{"formula": "clean Ru(0001)", "case": "band of the symmetric Ru-F stretch of F bonded to three Ru (one mode per cell) at the reacting site after the step WF6 → WF5* + F*, computational cell 1.0 nm² in area", "xc": "rev-vdW-DF2", "remark": "such values missed their lab check in r2SCAN+rVV10; the product may have lower forms", "ν̃_harm [cm-1]": 376}
{"formula": "Si(001)-2×1 surface without adsorbates", "case": "band of the Sn-B stretch of BH2 bonded to Si and Sn (one mode per cell) at the reacting site after the step BH3(g) → BH2* + H* (at the two atoms of one dimer (bare Si and bare Sn)), computational cell 2.4 nm² in area", "xc": "r²SCAN+rVV10", "remark": "the product may have lower forms", "ν̃_harm [cm-1]": 454}
{"formula": "Q³ α-cristobalite SiO2(101) surface (4.9 SiOH nm⁻²)", "case": "band of the bend of OH bonded to Si (the higher in wavenumber of 2 such; one mode per cell) at the reacting site after the step O-HfBr3* + H2O → O-HfBr2(OH)* + HBr (earlier: HfBr4 binds at O-H and loses Br as HBr), computational cell 1.6 nm² in area", "xc": "r²SCAN+rVV10", "remark": "such values missed their lab check in r2SCAN+rVV10; the product may have lower forms", "ν̃_harm [cm-1]": 1023, "ω_harm (D in place of H) [cm-1]": 793}
{"formula": "AlN(10-10) slab with a single H adsorbed on every top-layer N and a single OH on every top-layer Al", "case": "band of the bend of NH bonded to three Al (the lower in wavenumber of 2 such; 3 modes per cell) at the reacting site before the step O-H* + MoO2Cl2 → O-MoO2Cl* + HCl, computational cell 0.9 nm² in area", "xc": "rev-vdW-DF2", "ω_harm (intensity-weighted mean) [cm-1]": 941}
{"formula": "GaN(10-10), with one NH2 on each top Ga and one H on each top N", "case": "band of the bend of NH bonded to three Ga (2 modes per cell) at the reacting site after the step N-H* + HfCl4 → N-HfCl3* + HCl, 1.0 nm² cell", "xc": "rev-vdW-DF2", "remark": "the product may have lower forms", "ω_harm (intensity-weighted mean) [cm-1]": 964}
{"formula": "clean Mo(110)", "case": "band of the C-O stretch of O bonded to C and two Mo (the higher in wavenumber of 2 such; one mode per cell) at the reacting site after the step W(CO)6 → W(CO)5* + CO*, computational cell 1.1 nm² in area", "xc": "DFT (PBEsol)", "remark": "such values missed their lab check in r2SCAN+rVV10; the product may have lower forms", "ν̃_harm [cm-1]": 1351}
{"formula": "β-Si3N4(0001) with 6.0 OH and 6.0 NH per nm²", "case": "band of the rock of CH3 bonded to N (mixed with the antisymmetric deformation of CH3 bonded to N; the highest in wavenumber of 3 such; 3 modes per cell) at the reacting site after the step O-H* + Hf(NMe2)4 → O-Hf(NMe2)3* + HNMe2, 1.5 nm² cell", "xc": "DFT (PBEsol)", "remark": "such values missed their lab check in r2SCAN+rVV10; the product may have lower forms", "ω_harm (intensity-weighted mean) [cm-1]": 1241}
{"formula": "ferroelectric orthorhombic HfO2", "case": "carbon-carbon pair (C(O)–C(O)), charge -2, at a 3-fold site of O and a 4-fold site of O, C1 symmetry, local vibrational mode: the 2nd highest of 2, an asymmetric Hf-C-Hf stretch", "xc": "r2SCAN meta-GGA", "remark": "its lab check passed, but had no case like this; may lie within the host's longitudinal optical band", "ν_harm [cm-1]": 817}
{"formula": "clean W(110)", "case": "band of the antisymmetric deformation of CH3 bonded to Si and W (mixed with the umbrella of CH3 bonded to N; the higher in wavenumber of 2 such; 2 modes per cell) at the reacting site after the step SiMe3(NMe2) → SiMe3* + NMe2*, computational cell 1.1 nm² in area", "xc": "rev-vdW-DF2", "remark": "such values missed their lab check in r2SCAN+rVV10; the product may have lower forms", "ω_harm (intensity-weighted mean) [cm-1]": 1413}
{"formula": "zinc-blende CdTe", "case": "chlorine-hydrogen pair (Cl(Te)–H(i)), charge 0, Cs symmetry, local vibrational mode: the 3rd highest of 4, a bend or wag of H across its bonds to Cd and Cd", "xc": "PBEsol at r²SCAN's lattice", "harmonic vibrational frequency (64-site supercell, single k-point) [cm-1]": 434}
{"formula": "bare Rh(111)", "case": "band of the umbrella of CH3 bonded to In (2 modes per cell) at the reacting site after the step InMe3 → InMe2* + Me*, 1.0 nm² cell", "xc": "DFT (PBEsol)", "remark": "such values missed their lab check in r2SCAN+rVV10; the product may have lower forms", "ω_harm (intensity-weighted mean) [cm-1]": 1072}
{"formula": "amorphous InGaZnO4 with 6.9 OH per nm²", "case": "band of the O-H stretch of OH bonded to Ga (one mode per cell) at the reacting site after the step O-Si(SiCl3)Cl2* + H2O → O-Si(SiCl3)Cl(OH)* + HCl (earlier: Si2Cl6 binds at O-H and loses Cl as HCl; SiCl3 = trichlorosilyl), 1.2 nm² cell", "xc": "r²SCAN+rVV10", "remark": "such values missed their lab check in r2SCAN+rVV10; one small patch, and a learned potential made the glass; the product may have lower forms", "ν̃_harm [cm-1]": 3784, "Morse estimate of the anharmonic vibrational wave number [cm-1]": 3598, "ω_harm (D in place of H) [cm-1]": 2755}